According to r²SCAN, Ca$_2$Pt$_9$In$_2$Ga$_6$ (R-3m, No. 166) has a mass density of 12.50 g/cm^3, an E$_{coh}$ of 4.83 eV per atom and a density of states at the Fermi energy of 0.321 per eV per atom.

At the r²SCAN level, MgTi$_5$N$_6$ (C2/m, No. 12) shows a hyperbolic window width ΔE of 0.00 eV, a CIE 1976 a,b chroma of 44, a lightness L* of 65, a CIELAB a* of 29, a CIELAB yellow-blue coordinate b* of 33 and a lowest plasma energy ħω_p over all polarisations of 4.19 eV.